Computed values

ZnPt₄Fe [#123]; DFT-HSE06 (remark: doubtful: it includes the strain energy of another functional's geometry); ΔH_f -0.47 eV per atom
Ga5Al3As4Sb4 [Cm]; DFT-PBEsol; ΔH_f -0.21 eV per atom
Zn₆Zr₅Y [#71]; r2SCAN+SOC (remark: doubtful: it includes the strain energy of another functional's geometry); ΔH_f -0.31 eV per atom
In₂S₂Se [#166]; rVV10; ΔH_f -0.57 eV per atom